## B31 RhSi, (111) single crystal, transport along [11̄0], fully diffuse surface scattering (p = 0)
r2SCAN + a Boltzmann size-effect model results
remark: not checked against measurements; its bulk resistivity comes from a calculation that missed its lab check
resistivity of a 5 nm wide square wire at 295 K: 447 uOhm cm
resistivity of a 10 nm wide square wire at 295 K: 315 uOhm cm
resistivity of a 20 nm wide square wire at 295 K: 250 uOhm cm

## Re (P6₃/mmc, hexagonal), intrinsic I2 fault on the (0001) plane, 2% biaxial compressive strain in the plane
PBEsol on r2SCAN geometries results
remark: not checked against measurements
planar fault energy: 226 mJ/m²

## H-terminated Si(001)-(2×1), band of the twist of GeH2 bonded to two Si (mixed with the wag of GeH2 bonded to two Si; one mode per cell) at the reacting site before the step H* + H* → H2(g) (with one atom from each of two neighbouring top atoms that aren't dimerised (SiH-H and GeH-H); each site atom also has an outer H), in-plane cell area of 2.4 nm²
r2SCAN+rVV10 results
contribution of the assigned motion to the band: 76 %

## H lattice diffusion in face-centred cubic Al
RPBE results
remark: the same calculation in r2SCAN missed its lab check
migration barrier of the interstitial H: 0.18 eV